{"formula": "alpha-Al2O3", "sg": "R-3c", "case": "N on O's site, net spin 0 μB at charge +1 and 1 μB at charge 0", "xc": "DD-r²SCAN", "remark": "the spin is unsure; a lower electronic state was found; one vibration describes it poorly; such values missed their lab check", "S (q = +1, from the q = 0 geometry)": 28, "accepting-mode phonon energy ħΩ for charge state +1, along the +1/0 configuration coordinate [meV]": 71, "S (q = 0, from the q = +1 geometry)": 97, "accepting-mode phonon energy ħΩ for charge state 0, along the +1/0 configuration coordinate [meV]": 54, "PL FWHM (0 K, electron capture, initial charge +1) [eV]": 1.37}